Within transition-state theory on HSE06-D3(BJ)//r2SCAN+rVV10, tetrakis(dimethylamido)hafnium adsorbed on a full inhibitor layer of butanoic acid (bound by nPrCOOH + OH* → C4H7O2* + H2O; 5.0 per nm²) on a-HfO2 with an OH site density of 6.7 sites/nm² (in-plane cell area 1.19 nm²) (remark: not checked against measurements; one patch of a glass that a learned potential made; with estimated vibrations) is found to have a log10 k_des (k_des in s⁻¹) for desorption of the intact molecule at 150 °C of 11.8. Within transition-state theory on optB88-vdW//r2SCAN+rVV10, tetrakis(ethylmethylamido)hafnium adsorbed on a full inhibitor layer of butanethiol (bound by BuSH → C4H9S* + ½ H2; 6.1 per nm²), less one molecule per cell, on bare W(110) (1.48 nm² cell) (remark: not checked against measurements; the reference layer relaxed to a lower form; with estimated vibrations) is found to have a log10 k_des (k_des in s⁻¹) for desorption of the intact molecule at 150 °C of 10.3 and a log10 k_des (k_des in s⁻¹) for desorption of the intact molecule at 250 °C of 12.2. Si(NCO)4 adsorbed on clean Cu(111) (in-plane cell area 0.88 nm²) was studied in transition-state theory on rev-vdW-DF2//r2SCAN+rVV10 (remark: this method missed its lab check on desorption), where its log10 k_des (k_des in s⁻¹) for desorption of the intact molecule at 150 °C equals 12.2. Within transition-state theory on r2SCAN+rVV10, MoO2Cl2 adsorbed on a full inhibitor layer of (dimethylamino)dimethyl(octyl)silane (bound by SiMe2(nOct)(NMe2) + H* → SiC10H23* + C2H7N; 2.7 per nm²), less one molecule per cell, on a-Al2O3 with an OH site density of 7.2 sites/nm² (in-plane cell area 1.11 nm²) (remark: not checked against measurements; it binds more strongly between the inhibitors; one patch of a glass that a learned potential made; rates may be too high at low temperature; the slab has a lower form; with estimated vibrations) is found to have a log10 k_des (k_des in s⁻¹) for desorption of the intact molecule at 250 °C of 12.8. Within transition-state theory on optB88-vdW//r2SCAN+rVV10, MoO2Cl2 adsorbed on Si(100)-(2×1), with one H on each dimer atom (1.18 nm² cell) (remark: not checked against measurements; a lower, reacted state exists) is found to have a log10 k_des (k_des in s⁻¹) for desorption of the intact molecule at 150 °C of 11.5 and a log10 k_des (k_des in s⁻¹) for desorption of the intact molecule at 250 °C of 12.5. Within transition-state theory on ωB97M-V//r2SCAN+rVV10, MoO2Cl2 adsorbed on a full inhibitor layer of (dimethylamino)dimethyl(3,3,3-trifluoropropyl)silane (bound by SiMe2(C2H4CF3)(NMe2) + H* → SiC5H10F3* + C2H7N; 2.1 per nm²) on amorphous SiO2 with 4.1 OH per nm² (1.45 nm² cell) (remark: not checked against measurements; one patch of a glass that a learned potential made; the slab has a lower form; with estimated vibrations) is found to have a log10 k_des (k_des in s⁻¹) for desorption of the intact molecule at 250 °C of 12.6. Bis(cyclopentadienyl)dimethylhafnium adsorbed on a full inhibitor layer of bis(dimethylamino)dimethylsilane (bound by SiMe2(NMe2)2 → SiC6H17N2* + ½ H2; 1.9 per nm²) on clean Ru(0001) (in-plane cell area 1.57 nm²) was studied in transition-state theory on rev-vdW-DF2//r2SCAN+rVV10 (remark: not checked against measurements; with estimated vibrations), where its log10 k_des (k_des in s⁻¹) for desorption of the intact molecule at 150 °C equals 12.3. H2 adsorbed on amorphous MoO3 with 4.1 OH per nm² (a model of molybdenum's native oxide), carrying the product of O-H* + Ru(acac)2(CO)2 → O-Ru(acac)(CO)2* + Hacac (in-plane cell area 1.46 nm²) was studied in transition-state theory on HSE06-D3(BJ)//r2SCAN+rVV10 (remark: not checked against measurements; one patch of a glass that a learned potential made; the precursor's own reaction is doubtful), where its log10 k_des (k_des in s⁻¹) for desorption of the intact molecule at 150 °C equals 12.9, its log10 k_des (k_des in s⁻¹) for desorption of the intact molecule at 250 °C equals 12.8, its log10 k_des (k_des in s⁻¹) for desorption of the intact molecule at 350 °C equals 12.7 and its log10 k_des (k_des in s⁻¹) for desorption of the intact molecule at 450 °C equals 12.7.